When LiLa3MnO7 (P21/m) is calculated with DFT-r2SCAN, the density is 6.60 g/cm³, the energy above competing phases is -34 meV/atom and the cohesive energy is 6.22 eV/atom.
We ran DFT-r2SCAN on Al2Mg (Fd-3m) and found that its volume is 18 Å³/atom.
We ran r2SCAN, from the Fermi surface on AuMn (P4/mmm) and found that its mean plasma frequency is 5.92 eV.
When Mo2TeSe3 (Pbcm) is calculated with r2SCAN+rVV10, the density is 7.00 g/cm³, the energy above competing phases is 9 meV/atom and the cohesive energy is 4.40 eV/atom.